First-principles data

crystal & space group & case & method & remark & result \\
\hline
HCOOH* → CHOH* + O* on Ru(10-15) already carrying 8.9 × 10¹⁴ CO/cm² & - & in-plane cell area 1.35 nm² & r2SCAN+rVV10//rev-vdW-DF2 & not checked against measurements; the layer rearranges into a higher form than its reference, and a lower one may exist; the search may have missed a lower arrangement of the layer & reaction energy (each species adsorbed separately) 0.34 eV \\
hafnium oxide (HfO$_{2}$) & No. 29 & Si–Mg defect pair (Si$_{\mathrm{Hf}}$–Mg$_{\mathrm{Hf}}$), charge -1, spin 1/2, about C1 symmetry, nucleus: O with 1 Mg at 2.03 Å and 2 Hf at 2.04 to 2.11 Å, 2.98 Å from the atom with the most spin & r2SCAN on HSE06 geometries & this charge is never the stable one; the electron may be partly the host's own; in a test radical the isotropic part was over 25% off the all-electron value & isotropic ¹⁷O hyperfine coupling a -6.21 MHz; axial ¹⁷O hyperfine coupling b (A∥ = a + 2b) -4.38 MHz \\
zirconium disilicide (ZrSi$_{2}$) & No. 63 & In replacing Si, most stable of the symmetry-inequivalent sites & PBEsol on r2SCAN geometries & not checked against measurements & solution energy (against bulk In and bulk Si) 0.78 eV \\
amorphous In-Zn oxide (In:Zn = 1:5) & - & O atom (of a hydroxyl; neighbours Zn at 2.03 Å (which has 4 O), Zn at 2.04 Å (4 O), In at 2.42 Å (6 O); H at 1.001 Å; 1.0 Å from the defect) at interstitial H (charge -1; as a hydroxyl; nearest metals Zn at 2.4 Å, Zn at 2.4 Å, In at 2.6 Å, Zn at 2.7 Å and In at 2.9 Å) & r2SCAN ΔSCF & a learned potential made the glass; it may ionize in a larger cell; metals trap two of the electrons, and in HSE06 such forms are almost never as stable as charge +1; without the cell's charged background, about 0.2 eV higher per unit of positive charge & core-level O 1s binding-energy shift (relative to its element's mean in the defect-free film) 1.01 eV \\
amorphous In-Zn oxide (In:Zn = 2:1) & - & O atom (neighbours Zn at 2.05 Å (which has 4 O), In at 2.06 Å (4 O), In at 2.16 Å (6 O), In at 2.24 Å (5 O)), defect-free, quenched sample 1, 1 eV broadening, energy scale calibrated to ZnO's measured peak & r2SCAN with a full core hole & not checked against measurements; a learned potential made the glass & peak cross-section of the O K-edge absorption (1st of 3 peaks) 0.73 Mb; peak cross-section of the O K-edge absorption (2nd of 3 peaks) 0.88 Mb; peak cross-section of the O K-edge absorption (3rd of 3 peaks) 0.89 Mb \\
amorphous InGaZnO_x (In/Ga/Zn molar ratio 5/1/6) & - & O atom (bonded to 4 Zn; 3.09 Å from the defect) at interstitial H (charge +1; as a hydroxyl; nearest metals Zn at 2.4 Å, Ga at 2.6 Å, Zn at 2.6 Å, Zn at 2.7 Å and In at 2.8 Å) & LAK on r2SCAN geometries & such values missed their lab check; a learned potential made the glass & quadrupole coupling C_Q of ¹⁷O 0.80 MHz \\
zinc-blende GaAs & F-43m & Se on As's site next to interstitial H, charge 0, C3v symmetry, local vibrational mode: the highest of 2, mainly a stretch of Ga-H & DFT (r2SCAN) & - & share of the mode's kinetic energy (on the defect's H) 0.99; angle of the motion from a ⟨111⟩ direction (for the defect's H) 0 degrees \\
N_O defect near the interface between amorphous HfO$_{2}$ and the amorphous InGaZn$_{4}$O$_{7}$ beneath it & - & d = 2.9 Å from interface 2 into a-InGaZn$_{4}$O$_{7}$, first shell 1 Ga / 3 Zn & TASK & one site in one model; a metastable level in HSE06; the same calculation in HSE06 missed its lab check & transition level above valence band of amorphous InGaZn4O7 (0/-1) 1.18 eV \\
Ge(100)-(2×1):Br with one Br per dimer atom & - & etch step (*Ge)2(*GeBr)GeBr + HCl(g) → (*Ge)2GeBrCl + *GeHBr (HCl breaking the Ge-Ge dimer bond), simulation cell of 1.28 nm² & r2SCAN+rVV10 & this method missed its lab check on barriers & activation barrier (from the adsorbed state) 1.90 eV; transition-state energy (relative to the separated reactants) 1.71 eV; reverse barrier 1.19 eV \\
(110) surface of tungsten with a 2×1 superstructure of oxygen in threefold hollows at half-monolayer coverage & - & surface W atom (bonded to 2 O and 10 W, and to Cl of the adsorbate; 1.1 Å below the adsorbate-free surface's top heavy atom) beside the adsorbed product of the step MoO2Cl2 → MoO2Cl* + Cl*, coverage 0.88 × 10¹⁴ cm⁻² & r2SCAN on r2SCAN+rVV10 geometries & the product may have lower forms & Bader charge of W (ground state) 0.76 e; Bader charge of W (with the core hole, counting its charge) 0.21 e \\
reaction RuCl2(CO)3* → RuCl2(CO)2* + CO* on Al-terminated RuAl(100) whose surface already holds 5.6 CH3 per nm² & - & A = 1.07 nm² & optB88-vdW//rev-vdW-DF2 & the same calculation in rev-vdW-DF2 missed its lab check on clean surfaces' barriers; the layer rearranges into a higher form than its reference, and a lower one may exist & activation barrier from the adsorbed reactant 1.06 eV \\
amorphous InGaZnO_x (In/Ga/Zn molar ratio 1/2/1) & - & O atom (bonded to 1 In, 1 Ga and 1 Zn; 3.28 Å from the defect) at interstitial H (charge -1; as H on metal; nearest metals Ga at 1.6 Å, Zn at 2.1 Å, In at 2.8 Å, Zn at 3.0 Å and Zn at 3.2 Å) & HSE06 on r2SCAN geometries & such values missed their lab check; a learned potential made the glass; usually not the lowest form at this charge & quadrupole coupling C_Q of ¹⁷O 5.46 MHz \\